Calculated properties

* D019 Ti3Sn in P63/mmc: vdW-DF3-opt1 average volume per atom 17 Å3/atom
* Cu2ZnIn2Se4S in Cm: SCAN+rVV10 (remark: doubtful: it includes the strain energy of another functional's geometry) E_form -0.6 eV per atom
* orthorhombic ordered PbGe0.5Sn0.5 in Pmm2: PBEsol K_0 38 GPa
* monoclinic Au2SiS3 in Cc, in the Au2GeS3 lattice: HSE06 theoretical band gap 2.4 eV
* Ti5Fe in P4/mmm: HSE06 (remark: without LO-TO splitting) highest optical phonon frequency at Γ 335 cm-1
* trigonal Cu2InSb2 in P-3m1: r²SCAN+SOC theoretical band gap 0.0 eV
* monoclinic Na2SnZrSe4 in P2/m: HSE06 theoretical smallest valence-to-conduction band gap at the same k-point 0.423 eV
* trigonal ScAl5N6 in P3m1, (0001) biaxial strain, ε = +1.5%: r²SCANh theoretical band gap 4.1 eV
* rhombohedral CuSiBiS in R3m: HSE06 theoretical band gap 0.8 eV
* tetragonal PbO2 in I41/amd, (100) biaxial strain, ε = -1.5%: r2SCAN total energy per atom referenced to zero strain 4.871 meV/atom, average of the two in-plane principal stresses (tension taken as positive) -3.366 GPa
* tetragonal Mg2AsCl in P4/mmm: HSE06 E_form -1.0 eV per atom
* Ge3Te4 in R-3m: LDA E_form 0.0 eV per atom
* cubic Cs2PdH6 in Fm-3m: PBEsol+DMFT largest long-lived d-shell local moment in the paramagnetic state 0.031 Bohr magnetons, largest instantaneous d-electron local moment 0.833 Bohr magnetons
* monoclinic K2AuCuSe2 in C2/m: PBEsol isotropic aggregate V_S 1.230 km/s, Debye temperature from elastic constants 131.1 K
* CaPtPb2O6 in Cmmm, at 2.5 GPa: PET-OMat-S (machine-learned potential) average volume per atom 14 Å3/atom
* tetragonal LaNiSb2 in P4/nmm, (110) biaxial strain, ε = -0.5%: HSE06 mean density of states in a window of roughly ±0.2 eV centred on E_F 0.409 states/eV per atom, total energy per atom referenced to zero strain 0.489 meV/atom, average of the two in-plane principal stresses (tension taken as positive) -0.704 GPa
* trigonal RbCaSbBr6 in P312: PBEsol average volume per atom 39 Å3/atom
* tetragonal AgLi2PS4 in I-42m: HSE06 theoretical smallest valence-to-conduction band gap at the same k-point 3.799 eV
* monoclinic WAs2 in C2/m, (001) biaxial strain, ε = +1%: optB86b-vdW mean density of states in a window of roughly ±0.2 eV centred on E_F 0.417 states/eV per atom
* orthorhombic Ta2WAl9 in Fmmm: r2SCAN average volume per atom 15 Å3/atom
* orthorhombic ordered In0.25Al0.75P0.75As0.25 in Pmm2, (001) biaxial strain, ε = +0.75%: PBEsol total energy per atom referenced to zero strain 0.851 meV/atom, average of the two in-plane principal stresses (tension taken as positive) 0.813 GPa
* tetragonal AlNbO4 in I41md: HSE06 theoretical smallest valence-to-conduction band gap at the same k-point 3.664 eV
* Y4AsS3 in I4/mmm: HSE06 mean density of states in a window of roughly ±0.2 eV centred on E_F 0.337 states/eV per atom
* tetragonal Rh2Co3 in I4/mmm: BEEF-vdW total magnetic moment per atom 1.1 μ_B/atom
* cubic SrAgRhH6 in F-43m: r2SCAN E_form -0.4 eV per atom
* D022 VNi3 in I4/mmm, -0.75% biaxial strain in the (001) plane: HSE06 softest optical mode frequency at q = 0 (negative if unstable) 205.9 cm-1
* monoclinic ordered Ge0.25Si0.75 in Cm: PBEsol softest optical mode frequency at q = 0 (negative if unstable) 80.94 cm-1
* trigonal Cd2ZnSSe2 in P3m1: HSE06 E_form -0.8 eV per atom
* orthorhombic Ti3Ru2PtFe3Al3 in Imm2: vdW-DF-cx (remark: doubtful: it includes the strain energy of another functional's geometry) enthalpy of mixing ΔH_mix from the F-43m end members TiRuFeAl and TiPtFeAl -53.63 meV/atom
* monoclinic ordered InTe0.5Se0.5 in Cm: vdW-DF3-opt2 enthalpy of mixing ΔH_mix from the R3m end members InSe and InTe 7.744 meV/atom
* tetragonal TiNiPd2 in P4/mmm: r²SCAN+rVV10 mean density of states in a window of roughly ±0.2 eV centred on E_F 0.429 states/eV per atom, mean Fermi speed 2.324 10⁵ m/s
* monoclinic Nb3WS8 in C2/m: GFN1-xTB (tight binding) (remark: without LO-TO splitting) highest optical phonon frequency at Γ 376 cm-1